DFT results

Task: estimate the HSE06 result for triclinic AgSbS$_{2}$ (space group P$\bar{1}$, triclinic).
Answer: calculated largest eigenvalue gap in the neighborhood of the Fermi level 2.134 eV and calculated HOMO-LUMO energy gap ΔE$_{HL}$ 2.134 eV
When AgSbS2 (phase not stated) is measured, the band gap is 1.72 eV.

Q: What does GW (G0W0@PBEsol) give for Cd4SeTe3 (space group Pc)?
A: The calculated largest eigenvalue gap in the neighborhood of the Fermi level is 1.005 eV and the calculated HOMO-LUMO energy gap ΔE$_{HL}$ is 1.005 eV.

Q: What does HSE06 give for a neutral Zn-site vacancy (next to 3 S and 1 Se) in monoclinic Mg$_{2}$Zn$_{3}$S$_{4}$Se (space group Cm, monoclinic) (30-atom supercell)?
A: The calculated largest eigenvalue gap in the neighborhood of the Fermi level is 2.628 eV, the calculated HOMO-LUMO energy gap ΔE$_{HL}$ is 0.000 eV and the max. atomic spin moment m$_{s}$ is 0.427 μ_B.

Task: estimate the r2SCAN+rVV10 result for a neutral Sb-on-Ga antisite (site 4 of 4) in triclinic In$_{4}$Ga$_{4}$As$_{3}$Sb$_{5}$ (space group P1, triclinic) (32-atom supercell).
Answer: calculated largest eigenvalue gap in the neighborhood of the Fermi level 0.278 eV and calculated HOMO-LUMO energy gap ΔE$_{HL}$ 0.278 eV